Computed values

Tl4NpS4 (C2/m)
functional: HSE06
calculated band gap: 1.6 eV

orthorhombic HgAg<sub>2</sub>SiTe<sub>2</sub>Se<sub>2</sub> (Fmm2)
functional: HSE06
calculated band gap: 0.6 eV

rhombohedral MnCuSeS (R3m)
functional: HSE06
calculated band gap: 0.0 eV

C7H8N2O3 (Pnma)
functional: HSE06
calculated band gap: 2.3 eV

MnPd3Te8 (C2/m)
functional: r2SCAN+rVV10
calculated band gap: 0.0 eV

hexagonal InAu<sub>3</sub> (P6<sub>3</sub>/mmc)
functional: HSE06
calculated band gap: 0.0 eV

orthorhombic MnCd<sub>3</sub>Te<sub>4</sub> (Pmm2)
functional: HSE06
calculated band gap: 2.0 eV

rhombohedral SnBi<sub>2</sub>SrO<sub>6</sub> (R3)
functional: HSE06
calculated band gap: 4.1 eV

SrGaSb (Pnma)
functional: r2SCAN+rVV10
calculated band gap: 0.0 eV

monoclinic SnZrK<sub>2</sub>Se<sub>4</sub> (P2/m)
functional: r2SCAN+rVV10
calculated band gap: 0.0 eV

rhombohedral MnMgRb<sub>2</sub>Cl<sub>6</sub> (R-3m)
functional: HSE06
calculated band gap: 5.3 eV

SrAg2HgBr6 (R3)
functional: HSE06
calculated band gap: 2.1 eV

Rb2Ca(CO3)2 (R-3m)
functional: HSE06
calculated band gap: 6.4 eV

triclinic C<sub>4</sub>H<sub>6</sub>N<sub>4</sub>O<sub>4</sub> (P-1)
functional: HSE06
calculated band gap: 4.2 eV

orthorhombic RuFe<sub>2</sub>Ge (Pmmm)
functional: HSE06
calculated band gap: 0.0 eV

orthorhombic RuI<sub>2</sub>Br (Ama2)
functional: HSE06
calculated band gap: 0.5 eV